Computed values

Crystal & Method & Remark & Result \\
\hline
73SiO$_2$-22GeO$_2$-5ZnO glass (mol%) & r2SCAN+rVV10 & a learned potential made the glass & density 2.723 g/cm³; Young's modulus 63.4 GPa; mean coordination of the cations 3.98; mean bond length 1.662 Å; formation energy -2.63 eV/atom \\
amorphous Ti25Ge13Al5Te57 oxide & r2SCAN with HSE06's shift & a learned potential made the glass & computed Tauc gap 3.70 eV; refractive index at 633 nm 2.133 \\
Si$_{13}$Sb$_{11}$Ge$_5$Te$_{71}$ glass & r2SCAN+D3 & a learned potential made the glass & formation energy 0.0279 eV/atom \\
60ZrO$_2$-30SiO$_2$-10TiO$_2$ glass (mol%) & r2SCAN+rVV10 & a learned potential made the glass & density 4.357 g/cm³; Young's modulus 113 GPa; mean coordination of the cations 5.56; mean bond length 2.002 Å; formation energy -3.39 eV/atom \\
46.8Al$_2$O$_3$-38.7SiO$_2$-14.5Ta$_2$O$_5$ glass (mol%) & r2SCAN with HSE06's shift & a learned potential made the glass & computed Tauc gap 5.14 eV; refractive index at 633 nm 1.725 \\
33.3Bi$_2$O$_3$-48PbO-18.7ZrO$_2$ glass (mol%) & r2SCAN with HSE06's shift & a learned potential made the glass & computed Tauc gap 2.95 eV; refractive index at 633 nm 2.316 \\
amorphous Al31P27B26Si16 oxide & r2SCAN+rVV10 & a learned potential made the glass & density 2.296 g/cm³; Young's modulus 54.2 GPa; mean coordination of the cations 3.79; mean bond length 1.585 Å; formation energy -2.75 eV/atom \\
amorphous Si70Y24Al6 oxynitride with 50% N & r2SCAN with HSE06's shift & a learned potential made the glass & computed Tauc gap 4.65 eV; refractive index at 633 nm 1.910 \\
73.4HfO$_2$-15.8La$_2$O$_3$-10.8Al$_2$O$_3$ glass (mol%) & r2SCAN with HSE06's shift & a learned potential made the glass & computed Tauc gap 5.59 eV; refractive index at 633 nm 2.000 \\
Sb$_{38}$Ge$_{25}$Se$_{37}$ glass & r2SCAN meta-GGA & a learned potential made the glass & static dielectric constant 29.6 \\
amorphous Si64Zr25Al11 oxynitride with 47% N & r2SCAN+rVV10 & a learned potential made the glass & density 3.632 g/cm³; Young's modulus 156 GPa; mean coordination of the cations 4.55; mean bond length 1.867 Å; formation energy -2.18 eV/atom \\
Si$_{0.63}$Sr$_{0.21}$Y$_{0.09}$Ca$_{0.07}$O$_{1.281}$N$_{0.262}$ glass & r2SCAN+rVV10 & a learned potential made the glass & density 3.313 g/cm³; Young's modulus 83.7 GPa; mean coordination of the cations 4.92; mean bond length 2.075 Å; formation energy -2.84 eV/atom \\